Computed values

At the HSE06 on r²SCAN+rVV10 geometries level, non-polar orthorhombic (Pbcn) HfO2 with Ba on 3.12% of the cation sites and W on 3.12% of the cation sites (stress-free, one quasi-random Hf30BaWO64 cell) (remark: not checked against measurements) shows a HOMO offset relative to the polar orthorhombic Pca2_1 phase, with levels aligned at the anions of -0.40 eV and a conduction-band offset relative to the polar Pca21 phase (anion-aligned) of 0.32 eV.
At the HSE06 on r²SCAN geometries level, an O atom (bonded to 1 In and 2 Ga at 1.85 to 2.09 Å) in a-InGaZnO (In:Ga:Zn = 1:2:1) (quenched structure 8, no defects) (remark: such values missed their lab check; a learned potential made the glass) shows a ¹⁷O quadrupole coupling constant (C_Q) of 5.46 MHz.
According to r²SCAN on HSE06 geometries, Ti on Si's site next to interstitial C in 4H-SiC (P63mc) (4H polytype, charge +1, spin 1/2, on the quasi-cubic site of Si, about Cs symmetry, nucleus: C with 4 Si at 1.87 to 1.89 Å, 3.05 Å from the atom with the most spin, mean of 2 alike) (remark: this charge is never the stable one) has a site spin magnetisation (Voronoi-cell integration) of 0.018 electrons.
At the harmonic transition-state theory on optB88-vdW//rev-vdW-DF2 level, the dissociation of adsorbed TiCl$_4$ into adsorbed TiCl$_3$ and Cl on the H-covered, Al-terminated Al$_3$Ti(110) surface (17.1 H nm⁻²) (lateral cell area: 1.4 nm²) (remark: the same calculation in rev-vdW-DF2 missed its lab check on clean surfaces' barriers; the search may have missed a lower arrangement of the layer; may be too fast, as any rise to the separated fragments isn't counted) shows a log10(s$_r$) at 300 °C, with s$_r$ the reactive sticking coefficient without blocking by the layer of 0.0.
At the HSE06 level, the gold–hydrogen complex (Au$_{Si}$–H$_{i}$) in diamond cubic silicon (Fd$\bar{3}$m, no. 227) (most stable geometry for each charge state) shows a relaxation volume for q = -1, E$_F$ at the VBM of 5.0 Å³, an Ω$_{rel}$ for q = -1 with E$_F$ at the conduction-band minimum of 7.8 Å³, a biaxial strain coefficient of the defect formation energy ((001) plane, tensile positive), lowest value over all orientations, charge state -1, Fermi energy at the valence-band edge of -65 meV/%, a (dE_f/dε_∥)_max over orientations, (001) biaxial strain, tension positive, q = -1, E$_F$ = E$_{VBM}$ of -25 meV/%, a minimum ∂E$_{form}$/∂ε over orientations, uniaxial tension along [110] with lateral relaxation, charge state -1, Fermi level at E$_v$ of -79 meV/% and a maximum strain derivative of the defect formation energy over orientations, uniaxial tension along [110], charge state -1, Fermi level at the VBM of 19 meV/%.
At the DD-r²SCAN level, the indium–niobium complex (In$_{Hf}$–Nb$_{Hf}$) in monoclinic hafnium oxide (total magnetization (μB): 1 for q = +1, 0 for q = 0) (remark: from an extrapolated curve; such values missed their lab check) shows a lattice relaxation energy in charge state +1, starting from the relaxed structure of charge state 0 of 1.16 eV and a HR factor, q = +1, starting at the q = 0 geometry of 36.
According to r²SCAN+rVV10, the reaction Ga(C2H5)2* → GaH(C2H5)* + C2H4(g) (β-hydride elimination; the group's β H atom goes to the Ga atom that bore the alkyl) at the two atoms of one dimer (Ge-Ga(C2H5)2 and Ge-H) on otherwise H-covered Si(001)-2×1, with its top layer of Ge (lateral cell size 2.36 nm²) (remark: not checked against measurements) has a reaction energy to the separated products of 1.48 eV, a reaction energy with the products still adsorbed of 0.87 eV and a ΔE for desorption of the volatile product of 0.61 eV.
According to PBEsol on HSE06 geometries, Hf on Al's site next to Mg on Al's site in theta-Al2O3 (C2/m) (charge +1, spin 1/2, on the Al site with 6 O at a mean 1.93 Å and the Al site with 6 O at a mean 1.93 Å, about C1 symmetry, nucleus: Hf with 6 O at 1.96 to 2.16 Å, part of the defect, 4.69 Å from the atom with the most spin) (remark: HSE06, which gave the structure, may spread the hole too far; the isotropic part lacks core polarization) has an A$_{iso}$(¹⁷⁷Hf) of -0.34 MHz and an axial part (A∥ − A$_{iso}$)/2 of the ¹⁷⁷Hf hyperfine tensor of 0.03 MHz.
According to r²SCAN+rVV10, the removal of one surface atom as NH3(g) on GaN(0001) with every outermost Ga singly capped (NH$_2$:NH$_3$ = 3:1), after adsorptive uptake of 7.6 HCl nm⁻² (A = 1.05 nm² per surface cell) (remark: not checked against measurements; a rebuilt layer, which a real surface needn't reach; an upper bound; the polar slab has an unscreened field) has a removal energy at the easiest site found, with any ligands taken from the surface of 1.08 eV.
At the optB88-vdW//rev-vdW-DF2 level, SiH$_4$* + Br* → SiH$_3$* + HBr* on the Si-terminated (10$\bar{1}$1) surface of hexagonal MoSi$_2$ (remark: not checked against measurements; the surface itself rearranges) shows a Δ$_r$E for separately adsorbed species of 0.74 eV.
According to rev-vdW-DF2, solid Bi(C10H21O)3 (C10H21O has SMILES CC(C)C([O-])(C(C)C)C(C)C) (molecular crystal, space group P21/c, 4 formula units per primitive cell) has a density of 1.455 g/cm^3 and a lattice parameter along the unique axis of 11.217 angstrom.
At the RPBE//rev-vdW-DF2 level, the surface step Al(CH$_3$)$_2$Cl(ads) → Al(CH$_3$)Cl(ads) + CH$_3$(ads) on Al/Rh-terminated RhAl(110) with a preadsorbed PF$_3$ coverage of 3.0 nm⁻² (lateral cell area: 1.01 nm²) (remark: the reactant is unbound in this method, so this means little) shows an energy barrier for the surface reaction from the adsorbed initial state of 0.08 eV.
According to RPBE, Ti diffusion along the Σ3(111)[1$\bar{1}$0] symmetric tilt GB in fcc Rh (remark: the same calculation in r2SCAN missed its lab check) has an excess energy of Ti on a substitutional site over the most favorable Ti configuration there of 0.00 eV and an energy of substitutional Ti paired with an Rh-site vacancy, relative to the lowest-energy Ti state there of 1.39 eV.
According to ωB97X-D3(BJ), gaseous PtH(CH3)2Br(CO)2 has a μ$_{tot}$ of 4.50 D.
According to r²SCAN on PBEsol geometries, randomly placed Sn atoms on Si sites in NiSi (Pnma) (3.1 per 100 lattice sites, or 6% of the Si sites) has a g(E$_F$), electronic density of states per atom at the Fermi level of 0.26 states/(eV atom).
At the transition-state theory with Eckart tunneling on ωB97M-V//ωB97X-D3(BJ) level, the gas-phase addition OsO4 + HF → OsO3(OH)F (remark: not checked against measurements; may be far slower at low pressure) shows a log10(k$_∞$/cm³ molecule⁻¹ s⁻¹) at 100 °C of -24.7, a log10(k$_∞$/cm³ molecule⁻¹ s⁻¹) at 200 °C of -22.2, a log10(k$_∞$/cm³ molecule⁻¹ s⁻¹) at 300 °C of -20.4 and a log10(k$_∞$/cm³ molecule⁻¹ s⁻¹) at 400 °C of -19.2.
According to r²SCAN ΔSCF on r²SCAN+rVV10 geometries, a surface Ti atom (bonded to 5 O, and to N of the adsorbate; 0.7 Å below the adsorbate-free surface's top heavy atom; one of 2 alike) beside intact adsorbed SiH(NMe2)3 on clean anatase TiO$_2$(101) (surface concentration Γ = 0.86 nm⁻²) (remark: its lab check passed, but had no case like this; at best metastable, as a reacted form is lower; less sure for a transition metal in a compound) has an initial-state term of ΔE$_B$(Ti 2p3/2) relative to the substrate line of -0.12 eV.
According to RPBE//rev-vdW-DF2, the reaction WF6* + Si(CH3)3* → WF5* + SiF(CH3)3* on W(110) (remark: an adsorbed state has a lower form, perhaps behind a barrier; the path may rise further; a lower path, on which other bonds change too, may exist; only an estimate, as no saddle converged; further bonds break past the saddle) has an activation barrier from reactants adsorbed at infinite separation of 0.90 eV.
According to optB88-vdW on rev-vdW-DF2 geometries, an ordered monolayer of the thiol C4H10S (R-SH → RS* + ½ H2, R = butyl) on adsorbate-free NiAl(110) (remark: not checked against measurements; a small difference, which magnifies errors) has an energy change per molecule added on taking the packing density from 3.46 to 4.33 per nm² (negative if energy is released) of -1.9 eV.
At the LAK on r²SCAN geometries level, a Zn atom (bonded to 4 O; to 5 O without the defect; 3.22 Å from the defect) at an O vacancy holding two H (charge +2; as one H on metal and a hydroxyl; the missing O was bonded to 1 In and 2 Zn; nearest metals Zn at 1.9 Å, Zn at 2.0 Å, In at 2.2 Å, Zn at 2.7 Å and Zn at 3.1 Å) in a-InGaZnO (In:Ga:Zn = 5:1:6) (remark: such values missed their lab check; a learned potential made the glass) shows an electric quadrupole interaction constant C_Q(⁶⁷Zn) of -17.6 MHz.
At the TASK level, N on O's site with added H near the interface of amorphous Al2O3 on amorphous InGaZnO4 (0.2 Å into the amorphous InGaZnO4 from interface 1) (remark: one site in one model; a metastable level in HSE06; the glass itself may hold the carrier; the passivant doesn't stay bonded at the defect; the same calculation in HSE06 missed its lab check) shows an E(+1/0) − E$_V$, with E$_V$ of amorphous InGaZnO$_4$ of 0.14 eV.
At the optB88-vdW on rev-vdW-DF2 geometries level, an ordered monolayer of the phosphonic acid C12H24F3O3P (R-PO(OH)2 → RPO3H* + ½ H2, R = 12,12,12-trifluorododecyl) on adsorbate-free TiN(100) (3.2 molecules per square nanometre, with 2 in the computational cell) (remark: not checked against measurements; noisy by about 0.05 eV) shows a surface work function prior to functionalisation of 3.19 eV.
At the r2SCAN level, an O atom (bonded to 4 In; 3.57 Å from the defect) at an O vacancy holding one H (charge +1; as H on metal; the missing O was bonded to 4 In; nearest metals In at 2.0 Å, In at 2.3 Å, In at 2.4 Å, In at 2.8 Å and In at 4.0 Å) in In$_2$O$_3$ with an amorphous structure (remark: not checked against measurements; a learned potential made the glass; without the cell's charged background, about 0.2 eV higher per unit of positive charge; with the core hole its sign may differ) shows an initial-state chemical shift of the O 1s binding energy from its mean in the defect-free film of 0.44 eV and an initial-state chemical shift of the O 1s XPS binding energy from the same atom's defect-free value of -0.04 eV.
At the r²SCAN+rVV10 level, the band of the bend of OH bonded to Hf and Zr (the highest in wavenumber of 3 such; one mode per cell) at the reacting site after the step Zr-O-H* + HfCl4 → Zr-O-HfCl3* + HCl (earlier: ZrCl4 binds at O-H and loses Cl as HCl, then H2O replaces the grafted group's Cl with OH, releasing HCl (three times)) on α-cristobalite SiO2(101) with 4.9 single silanols per nm² (1.6 nm² cell) (remark: not checked against measurements; the product may have lower forms) shows an infrared intensity per cell for polarization perpendicular to the surface of 29 km/mol.